Simulation summary

Formula  Symmetry  Functional  Formation energy [eV atom⁻¹]
Mg₂SiGeSe₆  R3, rhombohedral  r²SCAN+D3(BJ)  -0.67